DFT results

r2SCAN meta-GGA run on 4H-SiC (P63mc), Ga on Si's site next to N on C's site, 4H polytype, charge 0, on the Si site with 4 C at 1.89 to 1.90 Å and the C site with 4 Si at 1.88 to 1.90 Å, atom: N with 3 Si at 1.85 Å and 1 Ga at 2.09 Å, part of the defect finished: ground-state partial charge on nitrogen from Bader analysis = -2.22 e
r²SCAN on r²SCAN+rVV10 geometries run on bare β-Si3N4(0001), N atom (bonded to 2 C and Si) of intact adsorbed SiH(NMe2)3, coverage 0.67 per nm² (remark: the surface is metastable, as it has a lower form; at best metastable, as a reacted form is lower) finished: Bader effective charge of nitrogen in the ground state = -1.54 e, final-state partial charge on N from Bader analysis, including the charge of the core hole = -1.33 e, Bader electrons gained by the adsorbate upon core-hole creation (overestimates the charge transfer) = 0.15
r2SCAN meta-GGA run on w-aluminum nitride, gallium-for-aluminum substitution adjacent to a titanium-for-aluminum substitution, charge +1, atom: N with 2 Al at 1.91 Å, 1 Ti at 1.92 Å and 1 Ga at 1.99 Å, 1.9 Å from the defect finished: ground-state partial charge on nitrogen from Bader analysis = -1.96 e, Bader charge difference Δq of N (defective minus pristine crystal) = 0.45 e
r²SCAN on r²SCAN+rVV10 geometries run on clean Cu2O(111) surface, N atom (bonded to 2 C and Si, and to Cu of the surface) of intact adsorbed SiMe3(NMe2), at a coverage of 0.81/nm² (remark: another termination may be more stable; the surface is metastable, as it has a lower form) finished: Bader effective charge of nitrogen in the ground state = -1.40 e, final-state partial charge on N from Bader analysis, including the charge of the core hole = -1.28 e, Bader electrons gained by the adsorbate upon core-hole creation (overestimates the charge transfer) = 0.24
r²SCAN on r²SCAN+rVV10 geometries run on In2O3(111) (bixbyite, clean surface), N atom (bonded to 2 C and Hf; one of 2 alike) of intact adsorbed Hf(NMe2)4, at a coverage of 0.56/nm² finished: Bader effective charge of nitrogen in the ground state = -1.27 e, final-state partial charge on N from Bader analysis, including the charge of the core hole = -1.19 e, Bader electrons gained by the adsorbate upon core-hole creation (overestimates the charge transfer) = 0.19, difference between the highest and lowest initial-state N 1s shifts of like atoms = 0.16 eV
r2SCAN meta-GGA run on wurtzite gallium nitride (P6_3mc), germanium-for-gallium substitution adjacent to a magnesium-for-gallium substitution, in the q = 0 charge state finished: Bader charge of one N atom 1.1 Å from the defect center = -1.71 e, average Bader charge of 2 N atoms 2.5 Å from the defect center = -1.61 e, average Bader charge of 2 N atoms 2.6 Å from the defect center = -1.72 e, Bader charge of one Ga atom 2.7 Å from the defect center = 1.62 e, average Bader charge of 2 Ga atoms 2.8 Å from the defect center = 1.61 e, Bader charge of one N atom 3.3 Å from the defect center = -1.61 e
r²SCAN on r²SCAN+rVV10 geometries run on bare (111)-oriented aluminum surface, N atom (in N2, which has no bond to the surface; bonded to N; one of 2 alike) of reacted N2O (split into N2 (with no bond to the surface) and O (on Al)), at a coverage of 0.91/nm² (remark: other products may be lower; a charge-transfer final state, so the main line may lie higher) finished: final-state partial charge on N from Bader analysis, including the charge of the core hole = -0.70 e, Bader electrons gained by the adsorbate upon core-hole creation (overestimates the charge transfer) = 0.95
r²SCAN on r²SCAN+rVV10 geometries run on bare monoclinic HfO2(-111), N atom (in C6H18N3Zr; bonded to 2 C and Zr) of the adsorbed product of the step Zr(NMe2)4 → Zr(NMe2)3* + NMe2*, coverage 0.76 per nm² (remark: the product may have lower forms) finished: Bader effective charge of nitrogen in the ground state = -1.30 e, final-state partial charge on N from Bader analysis, including the charge of the core hole = -1.21 e, Bader electrons gained by the adsorbate upon core-hole creation (overestimates the charge transfer) = 0.24
r2SCAN meta-GGA run on additional N atom in a-Ru37Ta37N26, in one cell, at the highest saddle of the easiest endless path, with nearby atoms Ru 1.90, Ru 1.90, Ru 2.13, Ta 2.15, Ta 2.46 Å away (remark: a learned potential made the glass) finished: N net atomic charge (Bader partitioning) = -1.22 e, estimated nitrogen partial volume v_N = 9.7 Å^3, largest shift in a host atom's position (one ruthenium atom) = 0.42 Å
r²SCAN on r²SCAN+rVV10 geometries run on Ge(100)-p(2×2) (clean, buckled dimers), N atom (bonded to 2 N) of intact adsorbed benzotriazole, at a coverage of 0.78/nm² (remark: less sure, as electrons probably drifted into a level that the hole pulls down) finished: final-state partial charge on N from Bader analysis, including the charge of the core hole = -0.41 e, Bader electrons gained by the adsorbate upon core-hole creation (overestimates the charge transfer) = 0.66
r²SCAN on r²SCAN+rVV10 geometries run on bare (111)-oriented nickel surface, N atom (in NH2; bonded to 2 H, and to 2 Ni of the surface) of the adsorbed product of the step NH3 → NH2* + H* (NH3 dissociates at a bond to H), at a coverage of 1.20/nm² (remark: the product may have lower forms) finished: Bader effective charge of nitrogen in the ground state = -1.18 e, final-state partial charge on N from Bader analysis, including the charge of the core hole = -1.24 e, Bader electrons gained by the adsorbate upon core-hole creation (overestimates the charge transfer) = 0.59
r²SCAN on r²SCAN+rVV10 geometries run on hydroxylated (0001) surface of hexagonal La2O3 with 10.0 OH groups per nm², N atom (in C7H12NOZr; bonded to 2 C and Zr; accepting an H bond from O) of the adsorbed product of the step O-Zr(C5H5)(NMe2)2* + H2O → O-Zr(C5H5)(NMe2)(OH)* + HNMe2 (earlier: ZrCp(NMe2)3 binds at O-H and loses NMe2 as HNMe2), at a coverage of 0.83/nm² (remark: one of several forms of this termination; the surface is metastable, as it has a lower form; the product may have lower forms; a little less sure, as it converged slowly) finished: final-state partial charge on N from Bader analysis, including the charge of the core hole = -1.21 e, Bader electrons gained by the adsorbate upon core-hole creation (overestimates the charge transfer) = 0.18